Simulation summary

CsCl-type RuSi (Pm-3m), +1.12% shear strain between [110] and [001] by PBEsol (remark: without LO-TO splitting) => highest zone-center phonon 253 cm⁻¹
Cd4ZnSeTe4 (#160) by PET-OMat-S (machine-learned potential) (remark: without LO-TO splitting) => highest zone-center phonon 179 cm⁻¹
FeAu2Cu (#123) by EAM (force field) (remark: without LO-TO splitting) => highest zone-center phonon 202 cm⁻¹
CdHgZn2Te4 (#8), uniaxial strain ε = +1% along [100] by HSE06 (remark: without LO-TO splitting) => highest zone-center phonon 170 cm⁻¹
Ti4PtLi (#123), -2.4% (110) biaxial strain by PET-OMat-S (machine-learned potential) (remark: without LO-TO splitting) => highest zone-center phonon 400 cm⁻¹
NiSnSb (R-3m) by PBEsol (remark: without LO-TO splitting) => highest zone-center phonon 166 cm⁻¹
SnTaGe2 (#156) by r2SCAN (remark: without LO-TO splitting) => highest zone-center phonon 290 cm⁻¹
Fr5CuO2S (#123) by PBEsol (remark: without LO-TO splitting) => highest zone-center phonon 613 cm⁻¹
CdSbSe3 (#148) by MACE-MPA-0+D3(BJ) (machine-learned potential) (remark: without LO-TO splitting) => highest zone-center phonon 237 cm⁻¹
ScCo4Au (#216) by r2SCAN (remark: without LO-TO splitting) => highest zone-center phonon 306 cm⁻¹
Mg2Si2P3As (#5) by r2SCAN (remark: without LO-TO splitting) => highest zone-center phonon 475 cm⁻¹
Ca2CdZnSe4 (#38) by PBEsol (remark: without LO-TO splitting) => highest zone-center phonon 235 cm⁻¹